Calculated properties

Formula; Symmetry; Functional; Shear modulus μ [GPa]; Young's modulus [GPa]
berthierite (FeSb2S4); Pnma; r²SCAN; 22; 53